Na7InCl8 (P4/mmm) by HSE06 -> computed band gap with spin-orbit coupling 3.14 eV
La12BiNb3O28 (Pm) by HSE06 -> computed band gap with spin-orbit coupling 3.80 eV, energy above competing phases 4 meV/atom
Pt35SnS36 (Pmm2) by HSEsol -> computed band gap with spin-orbit coupling 0.75 eV, density 10.19 g/cm³, energy above competing phases 15 meV/atom
SrBi2O6 (P-31m) by HSE06 -> computed band gap with spin-orbit coupling 2.96 eV, energy above competing phases 24 meV/atom; vs experiment: optical gap 2.0 eV (diffuse reflectance)
Cs4Rb8Cu12SbO4(AsO4)7 (R3m) by HSE06 -> computed band gap with spin-orbit coupling 3.22 eV
CaLuYO4 (Pnma) by HSE06 -> computed band gap with spin-orbit coupling 5.05 eV
Zn12Sn12BiAs6P17 (P1) by r2SCANh -> computed band gap with spin-orbit coupling 1.21 eV, density 4.99 g/cm³, energy above competing phases 16 meV/atom
Zn8Be8TiGe15N32 (P-4) by B3LYP -> computed band gap with spin-orbit coupling 4.19 eV, density 5.38 g/cm³, energy above competing phases 52 meV/atom
Mg8Be8PbSn15P32 (P1) by r2SCANh -> computed band gap with spin-orbit coupling 0.91 eV, density 3.79 g/cm³, energy above competing phases 75 meV/atom
Rb12Zn17GeS24 (C2) by HSE06 -> computed band gap with spin-orbit coupling 2.64 eV
La8ZnGa16O35 (C2/m) by HSE06 -> computed band gap with spin-orbit coupling 1.25 eV, density 5.84 g/cm³, energy above competing phases 163 meV/atom
Ba4HgFe3(SO4)8 (P-3) by r2SCAN+U -> computed band gap with spin-orbit coupling 2.66 eV
Ti8Sn15TeO48 (Cmm2) by HSE06 -> computed band gap with spin-orbit coupling 2.37 eV, energy above competing phases 55 meV/atom
Mg16Cd7SnSe8S16 (P1) by HSEsol -> computed band gap with spin-orbit coupling 2.15 eV, density 3.47 g/cm³, energy above competing phases 85 meV/atom
SrCa6Zn8Os(CO3)16 (R-3) by HSE06 -> computed band gap with spin-orbit coupling 2.68 eV
NaLi6Pb8Cl24 (P-1) by HSEsol -> computed band gap with spin-orbit coupling 1.92 eV, density 4.23 g/cm³, energy above competing phases 42 meV/atom
Hf8Ge15RuO48 (P1) by HSE06 -> computed band gap with spin-orbit coupling 3.04 eV
Al31Bi2Sb15As16 (P1) by HSEsol -> computed band gap with spin-orbit coupling 0.79 eV, density 4.32 g/cm³, energy above competing phases 63 meV/atom
Ag15Ge2P15N32 (P1) by HSE06 -> computed band gap with spin-orbit coupling 2.72 eV, density 6.23 g/cm³, energy above competing phases 178 meV/atom
K3AgMg4(AsO4)4·4H2O (P1) by HSE06 -> computed band gap with spin-orbit coupling 4.55 eV, density 3.31 g/cm³, energy above competing phases 14 meV/atom
Mg3Sc2Al8Te8S10 (P2/m) by HSE06+D3 -> computed band gap with spin-orbit coupling 1.35 eV, density 3.78 g/cm³, energy above competing phases 61 meV/atom
Ba11Ca6MgB12N24 (Cm) by HSE06 -> computed band gap with spin-orbit coupling 3.31 eV
CsGa4O(OH)3F8 (Pm) by HSE06 -> computed band gap with spin-orbit coupling 5.49 eV
Li8Sr3Ca3CuP3N12 (P21) by HSE06 -> computed band gap with spin-orbit coupling 3.29 eV, density 3.42 g/cm³, energy above competing phases 25 meV/atom